SnSi2 [P3m1], Mg substituting for Si (site 6 of 8), 1 in 32 / r²SCAN+rVV10 (remark: doubtful) / substitution energy: 1.02 eV
orthorhombic Cd<sub>5</sub>Hg<sub>2</sub>SeTe<sub>6</sub> [Imm2, no. 44], substitutional phosphorus on the tellurium site (P<sub>Te</sub>) (site 1 of 3), 1/12 substitution / PBE / substitution energy: 1.37 eV
trigonal ordered Ge<sub>0.0625</sub>Si<sub>0.9375</sub> [P3m1, no. 156], substitutional magnesium on the silicon site (Mg<sub>Si</sub>) (site 1 of 15), 1/45 substitution / PBEsol / substitution energy: 2.21 eV
trigonal Cd<sub>5</sub>ZnSeTe<sub>5</sub> [P3m1, no. 156], substitutional arsenic on the tellurium site (As<sub>Te</sub>) (site 4 of 5), 1/15 substitution / PBEsol / substitution energy: 1.33 eV
cubic ordered Al<sub>0.25</sub>Ga<sub>0.75</sub>P [P-43m, no. 215], substitutional iron on the aluminum site (Fe<sub>Al</sub>), 1/4 substitution / PBE (remark: doubtful: it includes the strain energy of another functional's geometry) / substitution energy: 2.27 eV
monoclinic ZrSnSe<sub>4</sub> [P2/m, no. 10], substitutional iodine on the selenium site (I<sub>Se</sub>) (next to 2 Sn and 1 Zr), 1/16 substitution / PET-OMat-S (machine-learned potential) (remark: doubtful: it includes the strain energy of another functional's geometry) / substitution energy: -0.48 eV
LiPd2Sn [Fm-3m], Zn substituting for Li, 1 in 8 / PBEsol / substitution energy: 0.39 eV
Ba2ZrSnO6 [P4/mmm], Sb substituting for Sn, 1 in 4 / PBE / substitution energy: 1.37 eV